First-principles data

With DFT-r2SCAN, we obtain for Ir5In3 (space group Cmmm) an average DOS within approximately ±0.4 eV of the Fermi level of 0.806 states/eV per atom.
With DFT-r2SCAN, we obtain for Ta substituting for Ca in CaCu2Zn3 (space group P6/mmm) (1 in 6) an average DOS within approximately ±0.4 eV of the Fermi level of 0.405 states/eV per atom.
With DFT-HSE06, we obtain for Sc substituting for Cr (ScCr) in AlB2-type chromium diboride (space group P6/mmm) (1 in 8) an average DOS within approximately ±0.4 eV of the Fermi level of 0.174 states/eV per atom, a spin polarisation in the vicinity of the Fermi level of 12.54 %, a total spin moment m_s of the cell of 15.76 Bohr magnetons and a maximum local spin moment of 2.466 Bohr magnetons.
Calculations on tetragonal CoPt5Ni4 (space group P4/mmm) with DFT-HSE06 yield an average DOS within approximately ±0.4 eV of the Fermi level of 0.362 states/eV per atom, a spin polarisation in the vicinity of the Fermi level of -39.76 % and a maximum local spin moment of 2.455 Bohr magnetons.
With DFT-PBEsol, we obtain for monoclinic Au3Ag2In (space group P2/m) an average DOS within approximately ±0.4 eV of the Fermi level of 0.301 states/eV per atom.
Calculations on a neutral vacant F site (VF) in cubic silver(III) fluoride (space group Im-3) (32-atom cell) with DFT-r2SCAN yield an average DOS within approximately ±0.4 eV of the Fermi level of 0.280 states/eV per atom.
With DFT-r2SCAN, we obtain for a neutral vacant Y site (VY) (next to 3 P and 3 Te) in rhombohedral Y8ZnP3Te4 (space group R-3m) (32-atom cell) an average DOS within approximately ±0.4 eV of the Fermi level of 0.411 states/eV per atom.
With DFT-HSE06, we obtain for Pd substituting for Ag (PdAg) in trigonal NiAgCu2In2 (space group P3m1) (1 in 6) an average DOS within approximately ±0.4 eV of the Fermi level of 0.249 states/eV per atom.
With optPBE-vdW, we obtain for a neutral vacant Mo site (VMo) (site 1 of 3) in tetragonal Ta3Mo3C4 (space group P4mm) (40-atom cell) an average DOS within approximately ±0.4 eV of the Fermi level of 0.514 states/eV per atom.
Calculations on Hf3Zr3CoSb2 (space group P-62m) with DFT-r2SCAN yield an average DOS within approximately ±0.4 eV of the Fermi level of 0.744 states/eV per atom.
With DFT-PBEsol, we obtain for a neutral vacant Ge site (VGe) (next to 2 Ge, 2 Pd and 4 Pt) in monoclinic Pt7PdGe3Si5 (space group Pm) (32-atom cell) an average DOS within approximately ±0.4 eV of the Fermi level of 0.246 states/eV per atom.
Calculations on a neutral vacant N site (Va_{N}) in hexagonal Ta2NbV3N6 (space group P-6) (36-atom cell) with TM yield an average DOS within approximately ±0.4 eV of the Fermi level of 0.344 states/eV per atom.
With DFT-PBEsol, we obtain for orthorhombic VNbO4 (space group Pbcn) an average DOS within approximately ±0.4 eV of the Fermi level of 0.377 states/eV per atom, a spin polarisation in the vicinity of the Fermi level of 60.93 %, a modulus of rigidity (Hill average) of 104.7 GPa, a modulus of elasticity (Hill average) of 274.6 GPa, a maximum local spin moment of 1.349 Bohr magnetons and a Poisson's ratio ν_H in the Hill approximation of 0.311.
With DFT-HSE06, we obtain for Pt substituting for Ni in Ni3Si (space group P63/mmc) (1 in 18) an average DOS within approximately ±0.4 eV of the Fermi level of 0.373 states/eV per atom.
With r2SCAN+SOC, we obtain for tetragonal HfSe4 (space group P4/mcc) an average DOS within approximately ±0.4 eV of the Fermi level of 0.111 states/eV per atom.
With r2SCAN+rVV10, we obtain for Ru substituting for Ir (RuIr) in monoclinic FeIr4Co3 (space group C2/m) (1 in 16) an average DOS within approximately ±0.4 eV of the Fermi level of 1.206 states/eV per atom, a spin polarisation in the vicinity of the Fermi level of -4.95 %, a total spin moment m_s of the cell of 43.91 Bohr magnetons and a maximum local spin moment of 3.154 Bohr magnetons.
With revTPSS, we obtain for orthorhombic W2B2C (space group Imm2) an average DOS within approximately ±0.4 eV of the Fermi level of 0.390 states/eV per atom.
Calculations on a neutral vacant Ir site (VIr) (site 1 of 2) in orthorhombic Ir2Ni (space group Pnma) (24-atom cell) with rev-vdW-DF2 yield an average DOS within approximately ±0.4 eV of the Fermi level of 1.343 states/eV per atom.
Calculations on neutral antisite Rh on the Ge sublattice (RhGe) in tetragonal Sr2RuRhGe2 (space group P-4m2) (24-atom cell) with DFT-PBEsol yield an average DOS within approximately ±0.4 eV of the Fermi level of 0.567 states/eV per atom.
Calculations on orthorhombic FeNi5Pt8In2 (space group Fmmm) with r2SCAN+rVV10 yield an average DOS within approximately ±0.4 eV of the Fermi level of 0.671 states/eV per atom, a spin polarisation in the vicinity of the Fermi level of -51.63 % and a maximum local spin moment of 3.482 Bohr magnetons.
With DFT-HSE06, we obtain for a neutral vacant Pd site (VPd) (next to 3 Si) in triclinic Sr3Pd3Si (space group P-1) (28-atom cell) an average DOS within approximately ±0.4 eV of the Fermi level of 0.401 states/eV per atom.
Calculations on Ga substituting for Si (Ga_{Si}) in cubic V6RhSi (space group Pm-3) (1 in 4) with MS0 yield an average DOS within approximately ±0.4 eV of the Fermi level of 0.989 states/eV per atom.
With DFT-PBEsol, we obtain for a neutral vacant N site (VN) (next to 4 Hf, 1 Ti and 1 Zr) in monoclinic Hf3Zr3Ti2N8 (space group Cm) (48-atom cell) an average DOS within approximately ±0.4 eV of the Fermi level of 0.372 states/eV per atom.
Calculations on Ti substituting for Zr (17-fold site) in Zr5CSb3 (space group P63/mcm) (1 in 20) with DFT-r2SCAN yield an average DOS within approximately ±0.4 eV of the Fermi level of 0.524 states/eV per atom.
With DFT-PBEsol, we obtain for Y substituting for Hf in ScHf2Pt9 (space group P4/mmm) (1 in 8) an average DOS within approximately ±0.4 eV of the Fermi level of 0.402 states/eV per atom.
With DFT-r2SCAN, we obtain for orthorhombic SrCu2O3 (space group Cmmm) an average DOS within approximately ±0.4 eV of the Fermi level of 0.299 states/eV per atom.
Calculations on a neutral vacant Sc site (VSc) (8-fold site) in orthorhombic Mg5Sc3 (space group Cmmm) (32-atom cell) with DFT (LDA) yield an average DOS within approximately ±0.4 eV of the Fermi level of 0.893 states/eV per atom.
Calculations on tetragonal Fr2WOCl5 (space group I4mm) with DFT-r2SCAN yield an average DOS within approximately ±0.4 eV of the Fermi level of 0.297 states/eV per atom.
With DFT-PBEsol, we obtain for cubic InNiBi (space group F-43m) an average DOS within approximately ±0.4 eV of the Fermi level of 0.458 states/eV per atom.
Calculations on triclinic Pt2Se3Te (space group P1) with rVV10 yield an average DOS within approximately ±0.4 eV of the Fermi level of 0.341 states/eV per atom.
With DFT-HSE06, we obtain for Nb substituting for Ti (NbTi) in monoclinic TiPt7 (space group C2/m) (1 in 4) an average DOS within approximately ±0.4 eV of the Fermi level of 0.597 states/eV per atom.
With DFT-HSE06, we obtain for Cs2TaBrCl3I2 (space group Fmm2) (remark: doubtful: a missing or small moment may come from starting with too little spin, or none) an average DOS within approximately ±0.4 eV of the Fermi level of 0.349 states/eV per atom.